With transition-state theory on optB88-vdW//r2SCAN+rVV10, we obtain for the reaction O-H* + GaMe3 → O-GaMe2* + CH4 (GaMe3 = trimethylgallium) at a full inhibitor layer of butanethiol (bound by BuSH + OH* → C4H9S* + H2O; 3.3 per nm²), less one molecule per cell, on amorphous HfO₂ surface with an OH density of 6.7 nm⁻² (at a gas pressure of 10 Pa, in a 1.19 nm² simulation cell) (remark: not checked against measurements; one patch of a glass that a learned potential made; with estimated vibrations) a log10 of the net rate per site in s⁻¹, ignoring competing reactions (150 °C) of -0.3, a log10 of the net rate per site in s⁻¹, ignoring competing reactions (250 °C) of -0.6 and a log10 of the net rate per site in s⁻¹, ignoring competing reactions (350 °C) of -0.8.
With rev-vdW-DF2//r2SCAN+rVV10, we obtain for the reaction Hf(NMe2)4 → C8H23HfN4* + H* (by C-H scission; Hf(NMe2)4 = tetrakis(dimethylamido)hafnium) at a full inhibitor layer of (tert-butyl)(dimethylamino)dimethylsilane (bound by SiMe2(tBu)(NMe2) → SiC8H20N* + ½ H2; 2.0 per nm²) on bare (110) face of tungsten (1.48 nm² surface unit cell) (remark: not checked against measurements; a product has no bond to the surface, and might desorb; the inhibitors move aside, over an unknown barrier) a reaction energy (from the separated reactants to the adsorbed products) of 1.47 eV.
With transition-state theory on HSE06-D3(BJ)//r2SCAN+rVV10, we obtain for the reaction Mo(NMe2)3* + H2 → MoH(NMe2)2* + HNMe2 on methylated amorphous SiO2 (a model of SiOCH), with 2.8 Si-CH3 and 1.4 OH per nm², carrying the product of O-H* + Mo(NMe2)4 → O-Mo(NMe2)3* + HNMe2 (at a gas pressure of 10 Pa, in a 1.45 nm² simulation cell) (remark: not checked against measurements; a bond of the adsorbed molecule is much longer than in the gas; a structure isn't fully relaxed; one patch of a glass that a learned potential made; the reference surface isn't in its lowest form; the reference surface relaxed to a lower form; the slab may have a lower form) a log10 of the net rate per site in s⁻¹, ignoring competing reactions (150 °C) of -10.7, a log10 of the net rate per site in s⁻¹, ignoring competing reactions (250 °C) of -8.3, a log10 of the net rate per site in s⁻¹, ignoring competing reactions (350 °C) of -6.6 and a log10 of the net rate per site in s⁻¹, ignoring competing reactions (450 °C) of -5.5.
With transition-state theory on r2SCAN+rVV10, we obtain for the reaction Ru(EtCp)(NC4H4) → C11H12NRu* + H* (by C-H scission, on the surface's metal atoms; Ru(EtCp)(NC4H4) = (ethylcyclopentadienyl)(pyrrolyl)ruthenium) at a full inhibitor layer of acetylacetone (enol) (bound by Hacac → C5H7O2* + ½ H2; 3.4 per nm²) on bare TiN(100) (1.78 nm² cell, gas at 10 Pa) (remark: not checked against measurements; from a constrained structure, not a true saddle; its electronic state is in doubt; with estimated vibrations) a Arrhenius activation energy of the reaction from the adsorbed state (250 °C) of 4.61 eV, a log10 of the prefactor of the reaction from the adsorbed state in s⁻¹ (250 °C) of 13.1 and a log10 of the rate constant of the reaction from the adsorbed state in s⁻¹ (250 °C) of -31.3.
With transition-state theory on r2SCAN+rVV10, we obtain for tricarbonyl(trimethylenemethane)ruthenium adsorbed on a full inhibitor layer of isopropanol (bound by iPrOH → C3H7O* + ½ H2; 3.4 per nm²) on bare Cu(111) (1.48 nm² cell, gas at 10 Pa) (remark: not checked against measurements; with estimated vibrations) a log10 of the equilibrium fractional coverage by the intact molecule, ignoring reactions (250 °C) of -9.7.
With rev-vdW-DF2//r2SCAN+rVV10, we obtain for the reaction Ru(tmm)(CO)3 → Ru(tmm)(CO)2* + CO* (Ru(tmm)(CO)3 = tricarbonyl(trimethylenemethane)ruthenium) at a full inhibitor layer of 1,2-ethanedithiol (bound by ethanedithiol → C2H5S2* + ½ H2; 3.2 per nm²) on bare Ru(0001) (1.57 nm² cell) (remark: not checked against measurements; the inhibitors move aside, over an unknown barrier) a reaction energy (from the separated reactants to the adsorbed products) of -1.03 eV.